{"compound": "gaseous W(CO)5(NMe3)", "system": "name: pentacarbonyl(trimethylamine)tungsten", "method": "binary-encounter-Bethe (BEB) theory on Hartree-Fock orbitals with an ωB97M-V threshold", "remark": "not checked against measurements; its ionization threshold is unsure", "peak electron-impact TICS [Å²]": 28.5, "E(σ_max) for electron-impact ionization [eV]": 84}